| formula | system | theory | remark | nearest surface Mo distance from adsorbate Si [Å] | d_min(Si_ads-Si_surf) [Å] | nearest surface Mo distance from adsorbate H [Å] | longest Si–H bond in the adsorbed species [Å] | r_max(Si–Si), adsorbate-internal bonds [Å] |
|---|---|---|---|---|---|---|---|---|
| SiH3SiHSiH3 on Si-terminated Mo3Si(110) with 3.7 preadsorbed N(CH3)2 per nm² | cell cross-section 1.35 nm^2 | rev-vdW-DF2 | the layer rearranges into a higher form than its reference, and a lower one may exist; an adsorbate has partly split; the search may have missed a lower arrangement of the layer | 2.51 | 2.30 | 1.83 | 1.68 | 2.73 |